formula, symmetry, system, method, remark, result
Mg6Hf2ZrIn3, C2/m, at 2 GPa, r²SCAN+rVV10, -, volume per atom 20.4 Å³/atom
orthorhombic Ti3Al5, Fmm2, -, SCAN, -, volume per atom 16.2 Å³/atom
monoclinic CsKPdI3Cl, Pm, -, HSE06, -, formation energy per atom -1.30 eV per atom
cubic HfRh2Al, Fm-3m, -, r²SCAN+SOC, -, electronic DOS in a window of about ±0.2 eV centered on the Fermi energy 0.713 states/eV per atom
InNiSn, P42/mmc, -, AM05, doubtful: it includes the strain energy of another functional's geometry, formation energy per atom -0.08 eV per atom
monoclinic LuScAu2O6, P2/m, biaxially strained by +4.5% in the (100) plane, mBEEF, -, energy difference ΔE with respect to the unstrained lattice 49.92 meV atom⁻¹; half-trace of the in-plane stress tensor (compression negative) 13.26 GPa
Ca2Si3GeO10, P-1, -, PBEsol, -, ε(0) 10.8
tetragonal Cu2AgAlS4, I-42m, -, HSE06, -, theoretical band gap 0.00 eV